First-principles data

The etch step *NbBr + *Br → NbBr2(g) (the Nb is an adatom, and takes Br from the terrace) on Nb(110) + 0.8 Br nm⁻² (terrace) (surface unit cell of 1.23 nm²) was studied in rev-vdW-DF2//r2SCAN+rVV10 (remark: not checked against measurements; its electronic state is in doubt), where its activation barrier equals 0.31 eV. Within DFT-HSE06, a pair made of Mg substituting for Zn and F at an interstitial site (Mg_Zn–F_i) in ZnGaInO4 (P2/m, no. 10) (row-ordered Ga/Zn, q = 0, S = 1/2, approximately C1 symmetry) (remark: a lower, rearranged state exists) is found to have a net spin on all the F atoms of 0.03 electrons, a net spin on all the Ga atoms of -0.01 electrons, a net spin on all the In atoms of 0.00 electrons, a net spin on all the Mg atoms of 0.00 electrons, a net spin on all the O atoms of 0.98 electrons and a net spin on all the Zn atoms of 0.00 electrons. polar orthorhombic (Pca21) HfO2 with Y on 6.25% of the cation sites and compensating vacancies on 1.56% of the O sites (stress-free, one quasi-random Hf30Y2O63 cell, uniform polarization reversal with the polar and spacer layers swapping roles) was studied in HSE06 on r2SCAN+rVV10 geometries (remark: not checked against measurements; may be too low, as this method's own top may lie elsewhere; another path to the same state is lower), where its switching barrier equals 53.5 meV per formula unit. IrF5 adsorbed on Al/Ir-terminated IrAl(110) was studied in RPBE//rev-vdW-DF2 (remark: the same calculation in rev-vdW-DF2 missed its lab check on binding energies; some starts fell apart, so it may be short-lived), where its harmonic free energy of adsorption at 10 Pa (200 °C) equals -3.10 eV, its harmonic free energy of adsorption at 10 Pa (300 °C) equals -2.80 eV and its harmonic free energy of adsorption at 10 Pa (400 °C) equals -2.49 eV. loss of one Cl atom from adsorbed MoCl3 to the surface, forming MoCl2* and Cl*, on Si-terminated Mo5Si3(110) was studied in rev-vdW-DF2, where its Mo-Cl distance in the transition state (breaking bond) equals 3.94 Å, its magnitude of the transition state's imaginary frequency (rigid slab) equals 67 cm-1, its net Bader charge on the adsorbate in the transition state equals -1.40 e and its zero-point correction to the forward barrier equals -0.01 eV. the 180° domain wall on (010) in polar orthorhombic (Pca21) ZrO2 (with the tetragonal pattern kept and the polar layers shifted by half a cell, at +2% biaxial strain across the polar axis) was studied in r2SCAN+rVV10, where its mean bond length of Zr (inside a domain) equals 2.181 Å, its mean bond length of Zr (at the wall) equals 2.220 Å and its mean bond length of Zr (at the moving wall's transition state) equals 2.173 Å. Within HSE06-D3(BJ)//r2SCAN+rVV10, the etch step H2O2(g) → OH (on the site's neighbour Si) + OH (on the site's own Si), with the surface's Si-Si parted (the first reaction of H2O2 near the Si-O back bond of (*O)2(*SiH)SiH; O inserted in two of its back bonds) on (2×1)-reconstructed Si(100) surface with each dimer atom capped by a single H (1.18 nm² supercell) (remark: not checked against measurements) is found to have an adsorption energy before reaction (negative if bound) of -0.24 eV and a reaction energy (from the separated reactants to the product) of -5.84 eV. Within ωB97M-V/SMD//B3LYP-D4, the second intermediate in the aqueous cleavage of the Si-N bond of Si(NH2)2-NH in the ring Si(NH2)2NH(SiH2NH)2 (a cluster model of silicon nitride) by OH⁻ (3 further explicit waters, etchant at 1 mol/L, associative path; at this point: adduct) is found to have a Si-N Wiberg bond order (bond to the leaving group) of 0.63, an intrinsic atomic orbital charge on the central Si of 1.71 e, an intrinsic atomic orbital charge on the leaving N of -1.19 e and a Si-O Wiberg bond order (new bond) of 0.74.